near-interfacial V_O defect with one S atom added, a-HfO2 on a-InGaZn4O7 (0.2 Å into the a-HfO2 from interface 1) was studied in HISS (remark: one site in one model; a metastable level in HSE06; includes a wider rearrangement of the stack; the same calculation in HSE06 missed its lab check), where its (+3/+2) charge transition level above the VBM of amorphous InGaZn4O7 equals 2.26 eV and its (+1/0) charge transition level above the VBM of amorphous InGaZn4O7 equals 1.91 eV.
an O vacancy next to 2 substitutional N on 2 neighboring O sites, near the interface of amorphous Al2O3 on amorphous InGaZn4O7 (0.2 Å into the a-Al2O3 from interface 1) was studied in TASK (remark: one site in one model; one charge is only metastable; the glass itself may hold the carrier; includes a wider rearrangement of the stack; the same calculation in HSE06 missed its lab check), where its (0/-2) charge transition level above the VBM of amorphous InGaZn4O7 equals 2.93 eV and its (-1/-2) charge transition level above the VBM of amorphous InGaZn4O7 equals 2.47 eV.